Compound; Symmetry; System; Method; Result
Mg3Rh2Hg; P4/mmm; (001) surface; DFT-r2SCAN; "meta-GGA (r2SCAN) adsorption energy for *O -0.67 eV; r2SCAN-calculated adsorption energy E_ads for CO -1.36 eV; ΔE(O*) − ΔE(CO*) computed with r2SCAN 0.689 eV"
Co₄Ir; I4/m, #87; -; DFT-r2SCAN; "maximum atomic magnetic moment μ_max 2.04 μ_B; spontaneous magnetization 1.71 T; absolute spin polarisation at the Fermi level 60 %; energy of the lowest non-ferromagnetic order relative to the ferromagnetic state 186 meV per magnetic atom"
NaNbO₃ (phase Q); -; (011) face; DFT-r2SCAN; surface energy per unit area 0.8 J m-2
Ag₂HgGeO₄ (111) surface; Fmm2, #42; -; DFT-r2SCAN; surface energy per unit area 0.5 J m-2